Relaxed structures from a DFT study of the reaction O-Co(acac)2* + H2O → O-Co(OH)(acac)* + Hacac (co-reactant's ligand exchange; following O-H* + Co(acac)3 → O-Co(acac)2* + Hacac; the grafted Co is bonded to one O and one OH of the surface) on α-cristobalite SiO2(101) with 4.9 single silanols per nm²

They can include metastable forms and reference structures, such as a clean host or a free molecule. Learned potentials proposed many of the starting structures, and made any amorphous part.

A slab (C10CoH29O68Si32), relaxed in r2SCAN+rVV10 with the first 40 atoms held:
140
Lattice="12.8567 0 0 -2.0524 12.6918 0 0 0 25" pbc="T T F"
H 7.08 2.814 6
H 3.353 5.987 6
H -0.375 9.16 6
H 8.755 12.333 6
H 1.73 0.184 6.474
H 10.859 3.357 6.474
H 7.132 6.53 6.474
H 3.405 9.703 6.474
O 5.86 1.102 7.332
O 2.133 4.275 7.332
O 11.262 7.448 7.332
O 7.535 10.621 7.332
Si 6.589 2.542 7.355
Si 2.862 5.715 7.355
Si -0.866 8.888 7.355
Si 8.264 12.061 7.355
Si 2.254 0.295 7.843
O 9.267 0.518 7.774
Si 11.383 3.467 7.843
O 5.539 3.691 7.774
Si 7.656 6.64 7.843
O 1.812 6.864 7.774
Si 3.929 9.813 7.843
O 10.941 10.037 7.774
O 0 2.816 7.898
O 9.129 5.989 7.898
O 5.402 9.162 7.898
O 1.675 12.335 7.898
Si 5.232 0.017 8.345
O 2.383 1.84 8.29
Si 1.505 3.19 8.345
O 11.512 5.013 8.29
Si 10.634 6.363 8.345
O 7.785 8.186 8.29
Si 6.907 9.536 8.345
O 4.058 11.358 8.29
O 7.806 2.577 8.414
O 4.078 5.75 8.414
O 0.351 8.923 8.414
O 9.481 12.096 8.414
Si 1.647 8.067 8.842
Si 9.104 1.717 8.857
O 10.405 2.674 8.865
Si 5.377 4.895 8.854
O 6.683 5.845 8.864
O 2.956 9.013 8.865
Si 10.785 11.238 8.855
O -0.778 12.203 8.859
O 5.244 0.682 9.812
O 1.526 3.831 9.823
O 10.624 6.974 9.842
O 6.961 10.16 9.829
O 1.406 7.474 10.321
O 8.916 1.138 10.362
O 5.174 4.362 10.367
O 10.643 10.658 10.355
Si 4.562 0.407 11.249
O 0.012 2.188 11.212
O 5.513 8.468 11.224
O 1.748 11.68 11.181
Si 0.83 3.585 11.25
O 9.17 5.338 11.311
Si 9.968 6.752 11.298
Si 6.297 9.884 11.266
O 3.566 1.625 11.609
O -0.173 4.806 11.581
O 8.975 7.976 11.649
O 5.253 11.084 11.572
Si 1.906 7.709 11.836
Si 9.371 1.332 11.906
Si 5.615 4.556 11.912
Si -1.724 10.896 11.887
O 3.369 7.045 12.03
O 10.85 0.754 12.176
O 7.074 3.915 12.166
O 2.079 9.259 12.21
O -0.262 10.304 12.188
O -1.655 12.474 12.229
O 5.77 0.431 12.337
O 9.434 2.895 12.302
Si 12.404 1.139 12.365
O 1.967 3.574 12.398
Si 8.621 4.286 12.42
O 5.737 6.108 12.355
O 11.134 6.751 12.421
Si 4.888 7.484 12.356
O 7.431 9.921 12.417
Si 1.311 10.684 12.418
Si -0.38 5.914 12.743
Si 4.993 12.224 12.677
O 8.333 0.495 12.846
Si 3.302 2.734 12.76
O 4.55 3.767 12.838
O 0.867 6.941 12.815
Si 8.802 9.125 12.788
O 10.049 10.144 12.826
O -0.194 1.829 13.825
O 5.04 8.249 13.784
O 1.695 11.407 13.767
O 8.775 4.92 13.91
H 0.723 1.78 14.136
O 4.629 11.396 14.085
O 2.966 2.044 14.186
H -0.396 4.242 14.227
H 9.669 5.137 14.201
O -0.618 5.18 14.18
H 5.113 10.561 14.185
O 8.698 8.492 14.276
H 4.238 8.551 14.261
H 8.029 7.815 14.41
H 3.577 1.35 14.507
H 6.279 2.759 14.557
H 2.807 6.871 14.651
O 2.952 9.404 15.096
O 5.038 0.485 15.218
Co 2.905 11.293 15.201
C 5.941 2.621 15.587
H 4.939 3.047 15.646
H 1.367 6.612 15.65
C 2.286 7.186 15.554
C 2.015 8.659 15.557
C 5.901 1.157 15.887
C 0.829 9.138 16.104
H 6.616 3.152 16.254
H -1.278 11.408 16.279
O 1.439 11.427 16.296
H 2.935 6.964 16.407
H 0.066 8.418 16.359
C 0.607 10.474 16.44
O 4.043 11.048 16.669
C 6.779 0.619 16.826
C -0.698 10.889 17.048
C 4.753 11.965 17.191
H 7.455 1.296 17.326
H -1.271 10.034 17.399
H 6.335 10.727 17.887
H -0.525 11.594 17.861
C 5.67 11.497 18.282
H 6.26 12.311 18.695
H 5.078 11.036 19.075

A slab (C10CoH29O68Si32), relaxed in r2SCAN+rVV10 with the first 40 atoms held:
140
Lattice="12.8567 0 0 -2.0524 12.6918 0 0 0 25" pbc="T T F"
H 7.08 2.814 6
H 3.353 5.987 6
H -0.375 9.16 6
H 8.755 12.333 6
H 1.73 0.184 6.474
H 10.859 3.357 6.474
H 7.132 6.53 6.474
H 3.405 9.703 6.474
O 5.86 1.102 7.332
O 2.133 4.275 7.332
O 11.262 7.448 7.332
O 7.535 10.621 7.332
Si 6.589 2.542 7.355
Si 2.862 5.715 7.355
Si -0.866 8.888 7.355
Si 8.264 12.061 7.355
Si 2.254 0.295 7.843
O 9.267 0.518 7.774
Si 11.383 3.467 7.843
O 5.539 3.691 7.774
Si 7.656 6.64 7.843
O 1.812 6.864 7.774
Si 3.929 9.813 7.843
O 10.941 10.037 7.774
O 0 2.816 7.898
O 9.129 5.989 7.898
O 5.402 9.162 7.898
O 1.675 12.335 7.898
Si 5.232 0.017 8.345
O 2.383 1.84 8.29
Si 1.505 3.19 8.345
O 11.512 5.013 8.29
Si 10.634 6.363 8.345
O 7.785 8.186 8.29
Si 6.907 9.536 8.345
O 4.058 11.358 8.29
O 7.806 2.577 8.414
O 4.078 5.75 8.414
O 0.351 8.923 8.414
O 9.481 12.096 8.414
Si 5.379 4.893 8.849
Si 9.103 1.716 8.86
O 10.405 2.674 8.865
O 6.681 5.849 8.864
Si 1.652 8.068 8.852
O 2.956 9.019 8.861
Si 10.783 11.237 8.857
O -0.78 12.201 8.86
O 5.224 0.693 9.807
O 1.505 3.831 9.823
O 10.64 6.983 9.835
O 6.944 10.195 9.814
O 5.191 4.326 10.35
O 1.473 7.494 10.35
O 8.911 1.147 10.369
O 10.62 10.653 10.355
Si 4.521 0.456 11.242
O -0.03 2.227 11.248
O 5.456 8.534 11.19
Si 6.248 9.945 11.237
O 1.679 11.744 11.189
Si 0.799 3.62 11.252
O 9.155 5.353 11.28
Si 9.954 6.766 11.273
O 3.542 1.695 11.585
O -0.189 4.862 11.562
O 8.948 7.99 11.586
O 5.211 11.141 11.555
Si 9.338 1.346 11.923
Si 5.612 4.567 11.891
Si 1.913 7.781 11.884
Si 11.083 10.899 11.895
O 10.813 0.774 12.218
O 7.072 3.954 12.21
O 5.746 6.136 12.248
O 3.381 7.163 12.187
O 2.036 9.341 12.219
O -0.311 10.328 12.214
O -1.716 12.48 12.22
O 5.73 0.486 12.328
O 9.417 2.913 12.306
Si 12.371 1.158 12.39
O 1.938 3.633 12.397
Si 8.627 4.314 12.414
O 11.099 6.794 12.42
Si 4.938 7.526 12.356
O 7.394 9.974 12.379
Si 1.253 10.756 12.439
Si -0.4 5.966 12.729
Si 8.73 9.125 12.726
Si 4.936 12.258 12.687
Si 3.276 2.79 12.751
O 4.528 3.822 12.827
O 0.842 6.994 12.82
O 9.997 10.12 12.824
O 8.283 0.525 12.858
O 5.235 8.245 13.794
O 1.61 11.513 13.775
O -0.197 1.821 13.854
O 8.874 4.988 13.883
H 0.727 1.773 14.146
H 6.158 8.217 14.088
O 8.377 8.399 14.148
H 4.789 10.472 14.081
O 4.533 11.412 14.067
O 2.935 2.103 14.173
H 9.792 4.97 14.187
O -0.683 5.219 14.155
H -0.323 4.33 14.258
H 8.745 7.52 14.291
H 3.571 1.441 14.519
H 6.27 2.918 14.57
H 2.878 7.122 14.767
O 2.856 9.591 15.129
O 5.001 0.637 15.194
Co 2.816 11.44 15.219
C 5.896 2.776 15.587
H 4.892 3.201 15.611
H 1.364 6.783 15.649
C 2.278 7.374 15.637
C 1.983 8.843 15.67
C 5.846 1.311 15.883
H 6.544 3.307 16.28
C 0.834 9.307 16.32
O 1.367 11.623 16.325
H 2.863 7.129 16.528
H -1.336 11.515 16.544
C 0.592 10.648 16.599
H 0.119 8.576 16.668
O 3.953 11.209 16.691
C 6.704 0.774 16.841
C 4.665 12.121 17.212
H 7.375 1.45 17.35
C -0.676 11.061 17.288
H -1.185 10.213 17.739
H 6.208 10.852 17.937
H -0.461 11.818 18.041
C 5.569 11.653 18.315
H 6.185 12.458 18.708
H 4.965 11.23 19.119

A slab (C10CoH29O68Si32), relaxed in r2SCAN+rVV10 with the first 40 atoms held:
140
Lattice="12.8567 0 0 -2.0524 12.6918 0 0 0 25" pbc="T T F"
H 7.08 2.814 6
H 3.353 5.987 6
H -0.375 9.16 6
H 8.755 12.333 6
H 1.73 0.184 6.474
H 10.859 3.357 6.474
H 7.132 6.53 6.474
H 3.405 9.703 6.474
O 5.86 1.102 7.332
O 2.133 4.275 7.332
O 11.262 7.448 7.332
O 7.535 10.621 7.332
Si 6.589 2.542 7.355
Si 2.862 5.715 7.355
Si -0.866 8.888 7.355
Si 8.264 12.061 7.355
Si 2.254 0.295 7.843
O 9.267 0.518 7.774
Si 11.383 3.467 7.843
O 5.539 3.691 7.774
Si 7.656 6.64 7.843
O 1.812 6.864 7.774
Si 3.929 9.813 7.843
O 10.941 10.037 7.774
O 0 2.816 7.898
O 9.129 5.989 7.898
O 5.402 9.162 7.898
O 1.675 12.335 7.898
Si 5.232 0.017 8.345
O 2.383 1.84 8.29
Si 1.505 3.19 8.345
O 11.512 5.013 8.29
Si 10.634 6.363 8.345
O 7.785 8.186 8.29
Si 6.907 9.536 8.345
O 4.058 11.358 8.29
O 7.806 2.577 8.414
O 4.078 5.75 8.414
O 0.351 8.923 8.414
O 9.481 12.096 8.414
Si 5.379 4.893 8.849
Si 9.103 1.716 8.861
O 10.405 2.674 8.865
O 6.681 5.848 8.864
Si 1.652 8.068 8.851
O 2.956 9.019 8.861
Si 10.783 11.237 8.857
O -0.78 12.201 8.86
O 5.224 0.693 9.806
O 1.504 3.831 9.823
O 10.641 6.982 9.836
O 6.942 10.196 9.814
O 5.189 4.325 10.349
O 1.474 7.493 10.349
O 8.911 1.147 10.369
O 10.62 10.652 10.355
Si 4.521 0.454 11.242
O -0.029 2.226 11.25
O 5.46 8.531 11.191
Si 6.249 9.944 11.239
O 1.68 11.742 11.185
Si 0.799 3.619 11.253
O 9.156 5.351 11.28
Si 9.955 6.765 11.273
O 3.541 1.692 11.586
O -0.189 4.861 11.563
O 8.948 7.988 11.586
O 5.211 11.137 11.56
Si 9.339 1.345 11.923
Si 5.613 4.564 11.891
Si 1.915 7.78 11.883
Si 11.084 10.897 11.894
O 10.814 0.773 12.219
O 7.072 3.95 12.206
O 5.747 6.132 12.249
O 3.382 7.162 12.187
O 2.038 9.34 12.218
O -0.309 10.327 12.212
O -1.716 12.478 12.22
O 5.73 0.484 12.328
O 9.418 2.912 12.307
Si 12.372 1.157 12.391
O 1.939 3.633 12.396
Si 8.627 4.312 12.413
O 11.099 6.793 12.42
Si 4.94 7.524 12.357
O 7.397 9.974 12.379
Si 1.255 10.755 12.435
Si -0.399 5.966 12.73
Si 8.732 9.123 12.726
Si 4.935 12.258 12.688
Si 3.275 2.788 12.751
O 4.53 3.818 12.827
O 0.844 6.994 12.819
O 9.999 10.117 12.824
O 8.284 0.524 12.858
O 5.237 8.241 13.795
O 1.614 11.514 13.77
O -0.195 1.817 13.855
O 8.87 4.987 13.883
H 0.73 1.771 14.145
H 6.16 8.215 14.089
O 8.378 8.397 14.147
H 4.789 10.474 14.085
O 4.533 11.413 14.071
O 2.932 2.104 14.174
H 9.787 4.967 14.19
O -0.68 5.22 14.156
H -0.317 4.333 14.262
H 8.742 7.516 14.287
H 3.567 1.44 14.52
H 6.269 2.913 14.573
H 2.883 7.118 14.758
O 2.862 9.59 15.125
O 4.998 0.637 15.197
Co 2.817 11.44 15.218
C 5.894 2.776 15.59
H 4.891 3.204 15.613
H 1.375 6.777 15.649
C 2.287 7.372 15.63
C 1.988 8.84 15.66
C 5.84 1.312 15.89
H 6.544 3.306 16.282
C 0.831 9.3 16.299
O 1.364 11.617 16.319
H 2.879 7.133 16.519
H -1.32 11.554 16.543
H 0.114 8.567 16.638
C 0.587 10.64 16.583
O 3.948 11.208 16.695
C 6.69 0.775 16.854
C 4.651 12.122 17.225
C -0.682 11.048 17.271
H 7.357 1.452 17.368
H -1.216 10.192 17.675
H 6.176 10.846 17.978
H -0.461 11.762 18.065
C 5.541 11.656 18.34
H 6.16 12.46 18.732
H 4.924 11.248 19.142

A slab (C10CoH29O68Si32), relaxed in r2SCAN+rVV10 with the first 40 atoms held:
140
Lattice="12.8567 0 0 -2.0524 12.6918 0 0 0 25" pbc="T T F"
H 7.08 2.814 6
H 3.353 5.987 6
H -0.375 9.16 6
H 8.755 12.333 6
H 1.73 0.184 6.474
H 10.859 3.357 6.474
H 7.132 6.53 6.474
H 3.405 9.703 6.474
O 5.86 1.102 7.332
O 2.133 4.275 7.332
O 11.262 7.448 7.332
O 7.535 10.621 7.332
Si 6.589 2.542 7.355
Si 2.862 5.715 7.355
Si -0.866 8.888 7.355
Si 8.264 12.061 7.355
Si 2.254 0.294 7.843
O 9.266 0.518 7.774
Si 11.383 3.467 7.843
O 5.539 3.691 7.774
Si 7.656 6.64 7.843
O 1.812 6.864 7.774
Si 3.929 9.813 7.843
O 10.942 10.037 7.774
O 0 2.816 7.898
O 9.129 5.989 7.898
O 5.402 9.162 7.898
O 1.675 12.335 7.898
Si 5.232 0.017 8.345
O 2.383 1.84 8.29
Si 1.505 3.19 8.345
O 11.512 5.013 8.29
Si 10.634 6.363 8.345
O 7.785 8.186 8.29
Si 6.907 9.536 8.345
O 4.058 11.358 8.29
O 7.806 2.577 8.414
O 4.078 5.75 8.414
O 0.351 8.923 8.414
O 9.48 12.096 8.414
Si 10.779 11.237 8.843
Si 9.104 1.718 8.851
O 10.408 2.674 8.865
Si 5.374 4.889 8.863
O 6.682 5.84 8.868
Si 1.649 8.073 8.865
O 2.964 9.009 8.86
O -0.78 12.2 8.865
O 5.279 0.691 9.801
O 1.534 3.836 9.822
O 10.64 6.975 9.841
O 6.957 10.143 9.834
O 8.915 1.133 10.344
O 10.573 10.63 10.321
O 5.162 4.338 10.377
O 1.43 7.599 10.397
O 1.882 11.579 11.12
Si 4.648 0.328 11.238
O 0.039 2.221 11.261
Si 0.88 3.602 11.268
O 9.24 5.311 11.322
Si 10.007 6.74 11.305
O 5.581 8.429 11.295
Si 6.327 9.869 11.287
O 3.574 1.495 11.593
O -0.085 4.83 11.642
O 5.28 11.048 11.612
O 8.989 7.938 11.666
Si -1.725 10.85 11.821
Si 9.407 1.307 11.875
Si 5.639 4.471 11.922
Si 1.931 7.802 11.932
O -0.251 10.258 12.008
O 10.891 0.711 12.092
O 7.127 3.883 12.112
O 3.395 7.136 12.072
O -1.638 12.429 12.165
O 5.846 0.409 12.317
Si 12.434 1.098 12.329
O 9.494 2.867 12.288
O 2.067 3.544 12.371
Si 8.669 4.251 12.409
O 5.678 6.007 12.415
O 11.183 6.772 12.415
Si 4.938 7.444 12.418
O 7.494 9.934 12.403
Si 1.255 10.754 12.402
O 2.061 9.325 12.452
Si 3.351 2.623 12.703
Si 5.059 12.188 12.737
O 8.407 0.472 12.827
Si -0.335 5.952 12.786
Si 8.829 9.103 12.787
O 10.113 10.082 12.817
O 4.648 3.569 12.861
O 0.908 6.972 12.885
O 1.412 11.697 13.648
O -0.102 1.715 13.817
O 8.782 4.858 13.911
O 5.18 8.088 13.894
H 4.943 9.016 14.03
O 2.888 1.869 14.126
O 4.796 11.433 14.149
O -0.626 5.22 14.215
H 9.649 5.161 14.202
H 1.947 2.069 14.273
H -0.379 4.293 14.289
O 8.694 8.498 14.287
H 0.223 1.021 14.431
H 6.926 2.235 14.39
H 7.863 8.051 14.48
H 4.041 11.819 14.63
H 9.663 11.899 14.709
O 5.004 0.563 15.142
O -0.728 12.481 15.105
Co 3.186 0.097 15.155
C 6.91 1.898 15.431
H 7.547 1.014 15.486
C -1.274 11.408 15.543
C 10.086 11.412 15.587
H 9.685 10.404 15.658
C 5.502 1.548 15.791
H 2.003 8.629 15.984
C -0.565 10.312 16.024
H 7.309 2.688 16.062
O 1.579 11.333 16.174
H -1.121 9.416 16.258
C 0.802 10.33 16.305
H 9.777 11.983 16.468
O 2.769 1.11 16.67
C 4.826 2.281 16.765
C 1.479 9.098 16.822
C 3.527 1.998 17.179
H 0.767 8.385 17.228
H 5.356 3.086 17.253
H 2.225 9.364 17.57
H 2.091 3.386 17.901
C 2.903 2.774 18.3
H 3.623 3.42 18.798
H 2.463 2.083 19.019

A slab (C10CoH29O68Si32, net moment 2 μB), relaxed in r2SCAN+rVV10 with the first 40 atoms held:
140
Lattice="12.8567 0 0 -2.0524 12.6918 0 0 0 25" pbc="T T F"
H 7.08 2.814 6
H 3.353 5.987 6
H -0.375 9.16 6
H 8.755 12.333 6
H 1.73 0.184 6.474
H 10.859 3.357 6.474
H 7.132 6.53 6.474
H 3.405 9.703 6.474
O 5.86 1.102 7.332
O 2.133 4.275 7.332
O 11.262 7.448 7.332
O 7.535 10.621 7.332
Si 6.589 2.542 7.355
Si 2.862 5.715 7.355
Si -0.866 8.888 7.355
Si 8.264 12.061 7.355
Si 2.254 0.295 7.843
O 9.267 0.518 7.774
Si 11.383 3.467 7.843
O 5.539 3.691 7.774
Si 7.656 6.64 7.843
O 1.812 6.864 7.774
Si 3.929 9.813 7.843
O 10.941 10.037 7.774
O 0 2.816 7.898
O 9.129 5.989 7.898
O 5.402 9.162 7.898
O 1.675 12.335 7.898
Si 5.232 0.017 8.345
O 2.383 1.84 8.29
Si 1.505 3.19 8.345
O 11.512 5.013 8.29
Si 10.634 6.363 8.345
O 7.785 8.186 8.29
Si 6.907 9.536 8.345
O 4.058 11.358 8.29
O 7.806 2.577 8.414
O 4.078 5.75 8.414
O 0.351 8.923 8.414
O 9.481 12.096 8.414
Si 1.646 8.065 8.841
Si 9.106 1.719 8.852
O 10.406 2.677 8.864
Si 5.376 4.894 8.858
O 6.682 5.845 8.864
O 2.954 9.014 8.866
Si 10.783 11.239 8.853
O -0.776 12.198 8.861
O 5.257 0.659 9.825
O 1.533 3.846 9.815
O 10.634 6.986 9.837
O 6.95 10.145 9.837
O 1.397 7.459 10.313
O 8.931 1.142 10.353
O 5.176 4.36 10.373
O 10.615 10.665 10.352
O 0.062 2.177 11.203
Si 0.851 3.589 11.245
O 1.76 11.679 11.224
Si 4.593 0.4 11.274
O 9.158 5.36 11.285
Si 9.97 6.764 11.288
O 5.489 8.486 11.267
Si 6.287 9.896 11.282
O 3.591 1.62 11.616
O -0.173 4.79 11.583
O 8.983 7.991 11.639
O 5.274 11.12 11.583
Si 1.902 7.681 11.828
Si 9.402 1.361 11.888
Si 5.628 4.552 11.918
Si -1.743 10.893 11.88
O 3.363 7.019 12.015
O -0.284 10.266 12.138
O 10.878 0.773 12.156
O 7.092 3.918 12.159
O 2.072 9.237 12.187
O -1.637 12.465 12.234
O 9.478 2.929 12.264
O 5.775 0.413 12.387
Si 12.433 1.141 12.359
O 2.002 3.599 12.378
Si 8.637 4.301 12.4
O 5.739 6.106 12.358
O 11.132 6.744 12.415
Si 4.872 7.473 12.378
O 7.428 9.921 12.429
Si 1.278 10.638 12.389
Si -0.388 5.901 12.742
Si 5.042 12.245 12.719
O 8.36 0.555 12.832
Si 3.316 2.736 12.758
O 0.862 6.925 12.814
Si 8.799 9.124 12.791
O 10.039 10.155 12.835
O 4.58 3.749 12.857
O -0.168 1.842 13.813
O 4.98 8.19 13.83
O 1.596 11.334 13.789
O 8.803 4.937 13.889
H 0.748 1.791 14.13
O 4.762 11.487 14.15
O 2.931 2.044 14.172
H -0.421 4.222 14.214
H 9.704 5.117 14.185
O -0.636 5.162 14.175
H 4.164 8.517 14.262
O 8.707 8.473 14.272
H 5.307 10.708 14.317
H 8.116 7.723 14.382
H 3.488 1.314 14.51
H 2.786 6.71 14.617
H 5.957 2.628 14.861
O 2.718 9.224 15.085
Co 2.58 11.11 15.294
O 4.728 0.325 15.407
C 2.288 6.957 15.553
C 1.875 8.398 15.598
H 1.435 6.296 15.688
C 5.606 2.455 15.883
H 4.608 2.89 15.946
C 5.55 0.98 16.13
C 0.674 8.742 16.207
H 11.106 10.635 16.326
H 3.004 6.789 16.363
O 0.959 11.088 16.44
H 0.015 7.925 16.466
H 6.278 2.954 16.577
C 0.26 10.04 16.558
O 3.777 10.836 16.694
C 6.39 0.411 17.093
C -1.117 10.234 17.122
C 4.419 11.739 17.334
H 11.298 9.304 17.473
H 7.025 1.07 17.665
H 6.053 10.525 17.934
H -1.089 10.973 17.922
C 5.333 11.204 18.394
H 5.861 11.998 18.916
H 4.75 10.619 19.107

A slab (C10CoH29O68Si32), relaxed in r2SCAN+rVV10 with the first 40 atoms held:
140
Lattice="12.8567 0 0 -2.0524 12.6918 0 0 0 27.5" pbc="T T F"
H 7.08 2.814 6
H 3.353 5.987 6
H -0.375 9.16 6
H 8.755 12.333 6
H 1.73 0.184 6.474
H 10.859 3.357 6.474
H 7.132 6.53 6.474
H 3.405 9.703 6.474
O 5.86 1.102 7.332
O 2.133 4.275 7.332
O 11.262 7.448 7.332
O 7.535 10.621 7.332
Si 6.589 2.542 7.355
Si 2.862 5.715 7.355
Si -0.866 8.888 7.355
Si 8.264 12.061 7.355
Si 2.254 0.295 7.843
O 9.267 0.518 7.773
Si 11.383 3.467 7.843
O 5.539 3.691 7.773
Si 7.656 6.64 7.843
O 1.812 6.864 7.773
Si 3.929 9.813 7.843
O 10.941 10.037 7.773
O 0 2.816 7.898
O 9.129 5.989 7.898
O 5.402 9.162 7.898
O 1.675 12.335 7.898
Si 5.232 0.017 8.345
O 2.383 1.84 8.29
Si 1.505 3.19 8.345
O 11.512 5.013 8.29
Si 10.634 6.363 8.345
O 7.785 8.186 8.29
Si 6.907 9.536 8.345
O 4.058 11.358 8.29
O 7.806 2.577 8.414
O 4.078 5.75 8.414
O 0.351 8.923 8.414
O 9.481 12.096 8.414
Si 1.648 8.067 8.842
Si 9.104 1.717 8.857
O 10.405 2.674 8.865
Si 5.377 4.895 8.854
O 6.683 5.845 8.864
O 2.956 9.014 8.864
Si 10.785 11.238 8.855
O -0.779 12.203 8.859
O 5.244 0.683 9.812
O 1.525 3.832 9.823
O 10.624 6.975 9.842
O 6.96 10.161 9.829
O 1.41 7.475 10.322
O 8.918 1.138 10.361
O 5.174 4.358 10.365
O 10.644 10.657 10.355
Si 4.56 0.412 11.248
O 0.01 2.196 11.216
O 5.507 8.476 11.228
O 1.743 11.687 11.185
Si 0.83 3.592 11.251
O 9.167 5.346 11.315
Si 9.967 6.758 11.299
Si 6.294 9.891 11.266
O 3.566 1.633 11.605
O -0.17 4.815 11.582
O 8.976 7.985 11.646
O 5.253 11.094 11.569
Si 1.908 7.715 11.838
Si 9.373 1.337 11.905
Si 5.617 4.555 11.909
Si -1.724 10.898 11.887
O 3.37 7.049 12.038
O 10.85 0.756 12.178
O 7.075 3.913 12.165
O 2.081 9.266 12.205
O -0.262 10.306 12.191
O -1.654 12.478 12.223
O 5.767 0.436 12.339
O 9.438 2.9 12.296
O 5.741 6.109 12.344
Si 12.404 1.142 12.366
O 1.967 3.581 12.398
Si 8.621 4.289 12.421
O 11.133 6.758 12.422
Si 4.891 7.484 12.358
O 7.428 9.929 12.417
Si 1.31 10.688 12.42
Si -0.38 5.923 12.744
Si 4.993 12.233 12.675
O 8.333 0.503 12.845
Si 3.302 2.739 12.759
O 4.551 3.771 12.839
O 0.866 6.951 12.817
Si 8.8 9.132 12.787
O 10.048 10.15 12.827
O -0.191 1.826 13.828
O 5.053 8.233 13.794
O 1.692 11.406 13.773
O 8.771 4.915 13.914
H 0.727 1.778 14.137
O 4.629 11.407 14.084
O 2.965 2.047 14.183
H -0.395 4.251 14.229
H 9.661 5.148 14.204
O -0.617 5.189 14.181
H 5.136 10.59 14.209
O 8.691 8.498 14.274
H 4.254 8.557 14.26
H 7.997 7.848 14.414
H 3.573 1.35 14.502
H 6.261 2.775 14.588
H 2.814 6.876 14.635
O 2.96 9.408 15.088
O 5.034 0.486 15.222
Co 2.907 11.294 15.203
C 5.914 2.627 15.614
C 2.317 7.184 15.554
C 2.039 8.655 15.57
H 4.908 3.045 15.665
H 1.404 6.605 15.673
C 5.882 1.161 15.905
C 0.864 9.125 16.147
H 6.579 3.159 16.29
H -1.274 11.348 16.337
O 1.448 11.423 16.305
H 2.993 6.96 16.386
H 0.113 8.399 16.421
C 0.633 10.461 16.477
O 4.054 11.047 16.663
C 6.756 0.625 16.849
C -0.665 10.866 17.107
C 4.748 11.968 17.199
H 7.422 1.305 17.36
H -1.21 10.01 17.497
H 6.346 10.744 17.881
H -0.488 11.597 17.894
C 5.669 11.499 18.286
H 6.247 12.315 18.711
H 5.084 11.018 19.071

A slab (C10CoH31O69Si32), relaxed in r2SCAN+rVV10 with the first 40 atoms held:
143
Lattice="12.8567 0 0 -2.0524 12.6918 0 0 0 27.5" pbc="T T F"
H 7.08 2.814 6
H 3.353 5.987 6
H -0.375 9.16 6
H 8.755 12.333 6
H 1.73 0.184 6.474
H 10.859 3.357 6.474
H 7.132 6.53 6.474
H 3.405 9.703 6.474
O 5.86 1.102 7.332
O 2.133 4.275 7.332
O 11.262 7.448 7.332
O 7.535 10.621 7.332
Si 6.589 2.542 7.355
Si 2.862 5.715 7.355
Si -0.866 8.888 7.355
Si 8.264 12.061 7.355
Si 2.254 0.295 7.843
O 9.267 0.518 7.773
Si 11.383 3.467 7.843
O 5.539 3.691 7.773
Si 7.656 6.64 7.843
O 1.812 6.864 7.773
Si 3.929 9.813 7.843
O 10.941 10.037 7.773
O 0 2.816 7.898
O 9.129 5.989 7.898
O 5.402 9.162 7.898
O 1.675 12.335 7.898
Si 5.232 0.017 8.345
O 2.383 1.84 8.29
Si 1.505 3.19 8.345
O 11.512 5.013 8.29
Si 10.634 6.363 8.345
O 7.785 8.186 8.29
Si 6.907 9.536 8.345
O 4.058 11.358 8.29
O 7.806 2.577 8.414
O 4.078 5.75 8.414
O 0.351 8.923 8.414
O 9.481 12.096 8.414
Si 1.646 8.067 8.841
Si 9.104 1.717 8.861
O 10.405 2.675 8.864
Si 5.378 4.894 8.854
O 6.682 5.847 8.864
O 2.958 9.01 8.866
Si 10.787 11.239 8.852
O -0.779 12.204 8.86
O 5.253 0.693 9.806
O 1.528 3.835 9.82
O 10.643 6.98 9.838
O 6.926 10.147 9.839
O 1.385 7.478 10.318
O 8.925 1.147 10.37
O 5.185 4.349 10.364
O 10.646 10.655 10.351
O 1.801 11.647 11.139
Si 4.587 0.39 11.246
O 0.037 2.17 11.209
Si 0.845 3.572 11.25
O 9.195 5.31 11.27
Si 9.99 6.724 11.286
O 5.524 8.476 11.315
Si 6.301 9.896 11.302
O 3.56 1.584 11.615
O -0.169 4.782 11.59
O 8.982 7.933 11.649
O 5.269 11.087 11.648
Si 1.91 7.69 11.827
Si 9.387 1.328 11.916
Si 5.63 4.526 11.909
Si -1.692 10.886 11.874
O 3.371 7.009 11.972
O 10.868 0.746 12.173
O 7.101 3.911 12.162
O 2.1 9.232 12.225
O -0.225 10.3 12.152
O -1.639 12.458 12.235
O 5.789 0.435 12.334
O 9.465 2.891 12.32
Si 12.423 1.127 12.366
O 1.991 3.57 12.385
Si 8.649 4.28 12.403
O 5.742 6.077 12.36
O 11.144 6.733 12.419
Si 4.873 7.437 12.377
O 7.493 9.939 12.398
Si 1.35 10.675 12.39
Si -0.371 5.895 12.747
Si 3.31 2.706 12.757
O 4.577 3.718 12.831
O 0.879 6.917 12.815
Si 8.839 9.108 12.754
O 10.096 10.11 12.815
Si 5.001 12.238 12.75
O 8.356 0.506 12.867
O 1.734 11.442 13.712
O -0.169 1.818 13.823
O 8.836 4.972 13.871
O 4.929 8.08 13.872
H 0.752 1.771 14.128
O 2.948 2.042 14.187
H 9.745 5.019 14.195
O -0.634 5.166 14.183
H 4.154 8.594 14.199
O 4.638 11.509 14.186
H -0.36 4.244 14.253
H 8.457 7.55 14.316
O 8.674 8.486 14.254
H 3.569 1.369 14.54
H 6.25 2.825 14.648
H 5.362 10.972 14.644
H 2.794 6.901 14.679
H 5.973 9.12 14.981
O 2.932 9.459 15.094
H 7.273 9.876 15.123
Co 2.87 11.35 15.207
O 4.977 0.544 15.254
O 6.342 9.934 15.374
C 1.991 8.709 15.54
C 2.273 7.238 15.573
C 5.873 2.677 15.663
H 4.868 3.101 15.685
H 1.358 6.663 15.691
C 5.826 1.21 15.949
C 0.781 9.177 16.041
H -1.371 11.418 16.1
O 1.339 11.477 16.219
H 0.022 8.447 16.28
C 0.52 10.514 16.348
H 6.518 3.204 16.362
H 2.931 7.045 16.425
O 3.908 11.109 16.74
C 6.681 0.665 16.902
C -0.816 10.914 16.898
H -1.393 10.056 17.234
C 4.622 12.012 17.277
H 7.351 1.335 17.42
H -0.687 11.629 17.71
H 6.187 10.78 17.974
C 5.504 11.525 18.386
H 6.069 12.333 18.844
H 4.895 11.027 19.141
